Calculated properties

tetragonal Zn8Ta(100) slab (space group I4/mmm, no. 139), t_film = 12.3 Å; HSE06; density of states within about 0.2 eV of the Fermi level: 0.302 states/eV per atom
orthorhombic V2TaSi6(001) slab (space group C222, no. 21), t_film = 12.8 Å; r²SCAN+SOC; density of states within about 0.2 eV of the Fermi level: 0.522 states/eV per atom
orthorhombic Sn2NiMg(100) slab (space group Cmmm, no. 65), t_film = 11.5 Å; GAM; density of states within about 0.2 eV of the Fermi level: 0.543 states/eV per atom
tetragonal VNb2Si2(101) slab (space group P4/mbm, no. 127), t_film = 12.4 Å; HISS; density of states within about 0.2 eV of the Fermi level: 0.414 states/eV per atom
tetragonal SnCu2Au2Sb(100) slab (space group I4mm, no. 107), t_film = 4.2 Å; r²SCAN+D3(BJ)-ATM+SOC (remark: doubtful); density of states within about 0.2 eV of the Fermi level: 0.244 states/eV per atom
tetragonal NiYP2(100) slab (space group I-4m2, no. 119), t_film = 3.8 Å; PBEsol; density of states within about 0.2 eV of the Fermi level: 0.436 states/eV per atom
Ti5MoZn4 (space group P4/mmm), (110) surface, 6.7 Å film; PBEsol; density of states within about 0.2 eV of the Fermi level: 1.160 states/eV per atom
orthorhombic Al2MgBaSi(100) slab (space group Imm2, no. 44), t_film = 9.0 Å; HSE06; density of states within about 0.2 eV of the Fermi level: 0.241 states/eV per atom
Y6CuSe3S2 (space group C2/m), (010) surface, 11.9 Å film; r²SCAN; density of states within about 0.2 eV of the Fermi level: 0.287 states/eV per atom
Fe2NiGa (space group F-43m), (110) surface, 4.0 Å film; HSE06 (remark: doubtful); density of states within about 0.2 eV of the Fermi level: 0.308 states/eV per atom; spin polarisation near the Fermi level: 24.36 %
cubic Al2Zr3O(001) slab (space group P4_132, no. 213), t_film = 3.7 Å; LDA; density of states within about 0.2 eV of the Fermi level: 1.093 states/eV per atom
cubic HgPd (space group P2_13, no. 198); HSE06; density of states within about 0.2 eV of the Fermi level: 0.331 states/eV per atom